| crystal | space group | system | method | result |
|---|---|---|---|---|
| W2Mo3 | C2/m | -0.75% uniaxial strain along [100] | r2SCAN meta-GGA | longest center-to-vertex distance in the W coordination polyhedron 2.746 angstrom; mean ε_trans 0.213 % |
| WMo | Cmmm | +1.5% uniaxial strain along [001] | GGA-PBEsol | longest center-to-vertex distance in the W coordination polyhedron 2.750 angstrom; mean ε_trans -0.446 % |
| W2Nb2Se7Te | Pm | +3% biaxial strain in the (001) plane | r²SCAN+D3(BJ) | longest center-to-vertex distance in the W coordination polyhedron 2.748 angstrom; εzz (z normal to the (001) plane) -1.111 % |
| VWN2 | No. 25 | - | GGA-PBEsol | longest center-to-vertex distance in the W coordination polyhedron 2.141 angstrom |
| WTeO3Se3 | No. 35 | - | DFT-LDA | longest center-to-vertex distance in the W coordination polyhedron 1.832 angstrom |
| ZrW3Si4 | No. 25 | -0.5% uniaxial strain along [010] | GGA-PBEsol | longest center-to-vertex distance in the W coordination polyhedron 2.655 angstrom; mean ε_trans 0.278 % |
| PbWS2Se2 | P2/m | +1.6% uniaxial strain along [001] | rev-vdW-DF2 | longest center-to-vertex distance in the W coordination polyhedron 2.515 angstrom; mean ε_trans -0.722 % |
| WMo3Te8 | Imm2 | -2.4% biaxial strain in the (010) plane | rVV10 | longest center-to-vertex distance in the W coordination polyhedron 2.754 angstrom; εzz (z normal to the (010) plane) 1.404 % |
| tungsten diphosphide | No. 36 | +1.2% biaxial strain in the (001) plane | GGA-PBE | longest center-to-vertex distance in the W coordination polyhedron 2.532 angstrom; εzz (z normal to the (001) plane) -0.811 % |
| ordered W0.5Mo0.5C | No. 25 | -1.6% uniaxial strain along [010] | r2SCAN meta-GGA | longest center-to-vertex distance in the W coordination polyhedron 2.195 angstrom; mean ε_trans 0.360 % |
| HfZrW2P4 | No. 25 | - | r2SCAN meta-GGA | longest center-to-vertex distance in the W coordination polyhedron 2.540 angstrom |
| NbMoReWS8 | No. 25 | - | r²SCAN+D3(BJ) | longest center-to-vertex distance in the W coordination polyhedron 2.415 angstrom |
| WVO4 | No. 51 | - | GGA-PBE | longest center-to-vertex distance in the W coordination polyhedron 1.992 angstrom |
| Nb3W4Mo | Cmm2 | +1% biaxial strain in the (001) plane | GGA-PBE | longest center-to-vertex distance in the W coordination polyhedron 3.244 angstrom; εzz (z normal to the (001) plane) -0.966 % |
| ordered WGe0.5Si1.5 | No. 38 | - | GGA-PBE | longest center-to-vertex distance in the W coordination polyhedron 2.725 angstrom |
| ordered W0.25Mo0.75O3 | No. 6 | +1.5% biaxial strain in the (001) plane | rVV10 | longest center-to-vertex distance in the W coordination polyhedron 2.180 angstrom; εzz (z normal to the (001) plane) -2.163 % |